Simulation summary

PBEsol ΔSCF on r2SCAN geometries run on TiN(001)/m-HfO2(010)/TiN(001) (+7.5 O/nm²), Ti atom (bonded to 1 F at 1.98 Å and 5 N at 1.99 to 2.13 Å; bonded to the added F; 0.4 Å into the electrode from the electrode's outer plane) at F on O's site (1.6 Å into the monoclinic HfO2(010) from the electrode's outer plane) in a stack (remark: atoms' shifts narrowly missed their lab check; one small model of the interface) finished: core-level Ti 2p binding-energy shift (relative to the same atom without the defect) = -0.21 eV, initial-state part of the Ti 2p shift (relative to the same atom without the defect) = 0.08 eV, final-state (screening) part of the Ti 2p shift (relative to the same atom without the defect) = -0.29 eV
HSE06 ΔSCF on r2SCAN geometries run on rutile TiO2, H_i-H_i complex, charge +2, atom: Ti with 6 O at 1.83 to 2.15 Å, 2.4 Å from the defect (remark: such values missed their lab check, which had only other elements) finished: core-level Ti 2p binding-energy shift (relative to the perfect crystal) = -0.13 eV